With r²SCAN, we obtain for a Ga atom (neighbours O at 1.79, 1.80 and 1.85 Å; H at 1.68 Å; nearest metal Zn at 2.96 Å; 1.64 Å from the defect) at an O vacancy holding one H (charge +1; as H on metal; the missing O was bonded to 2 In, 1 Ga and 1 Zn; nearest metals Ga at 1.6 Å, Zn at 2.0 Å, In at 2.2 Å, In at 2.6 Å and Zn at 3.3 Å) in a-InGaZnO4 cooled at a rate of 3 × 10¹² K/s (remark: not checked against measurements; a learned potential made the glass; without the cell's charged background, about 0.2 eV higher per unit of positive charge; with the core hole its sign may differ) an initial-state ΔBE(Ga 1s) vs. the Ga mean in the defect-free film of 0.57 eV and a Ga 1s binding energy shift in the initial-state approximation, relative to the same atom without the defect of 0.76 eV.